First-principles data

Formula; Symmetry; System; Method; Remark; Result
the aqueous oxidation of the Ga-As bond of Ga(OH)2(H2O)-AsH2 (a cluster model of GaAs) by HO2⁻; -; 3 further explicit waters, etchant at 1 mol/L, multistep oxidation; LC-ωPBE-D3(BJ)/SMD//B3LYP-D4; "this method missed its lab check; includes the metal's uptake of water; the metal may hold too few waters"; "Gibbs energy of the third intermediate relative to the separated reactants (with the bond whole and a new group other than water on the metal after the oxidant has split, 25 °C) -278.1 kJ/mol; fourth-TS Gibbs energy measured from the separated reactants, Ga-As breaks and 2 H transfers, 25 °C -268.7 kJ mol⁻¹"
hydroxylated wurtzite ZnO(0001) (5.6 bridging OH nm⁻²); -; "reaction O-In(NMe2)2* + H2O → O-In(NMe2)(OH)* + HNMe2 (co-reactant's ligand exchange; following O-H* + In(NMe2)3 → O-In(NMe2)2* + HNMe2; the grafted In is bonded to one O and one OH of the surface), slab model with a 1.08 nm² lateral cell"; HSE06-D3(BJ)//r2SCAN+rVV10; "not checked against measurements; the polar slab has an unscreened field; the reference surface relaxed to a lower form"; "adsorption energy of the reactant before it reacts (negative values mean binding) -1.17 eV; ΔE_rxn from the separated reactants to the separated products 0.28 eV; energy of the separated products relative to the separated reactants, at the best site found -0.34 eV; reaction energy ΔE, separated reactants → adsorbed products (before desorption) -1.07 eV; ΔE_des of the gaseous product 1.35 eV"
monoclinic Ga₂O₃; -; (Hᵢ–Li(Ga)) defect complex, Ga site, CN = 4 (O), d_avg = 1.84 Å, M = 2 μB (q = +1), 1 μB (q = 0); DD-r2SCAN + one-dimensional multiphonon theory with HSE06 coupling; "the host also self-traps holes; from an extrapolated curve; such values missed their lab check badly, and real capture can be far faster"; direct multiphonon hole capture cross-section at 300 K, charge state 0 7.5e-16 cm²
wurtzite AlN; P63mc; Si on Al's site next to a vacancy of Al, charge 0, spin 1, about C1 symmetry, nucleus: Al with 4 N at 1.87 to 1.90 Å, 1.87 Å from the atom with the most spin; PBEsol on HSE06 geometries; -; "²⁷Al CQ 3.03 MHz; net unpaired spin inside the atomic Voronoi polyhedron 0.001 electrons"